Crystal & Space group & Case & Method & Density of states N(E) averaged over approximately E$_{F}$ ± 0.2 eV [states/eV per atom] \\
\hline
orthorhombic hafnium platinum germanide HfPtGe$_{2}$ (100) & #31 & film 7.6 angstroms in thickness & DFT-PBEsol & 0.558 \\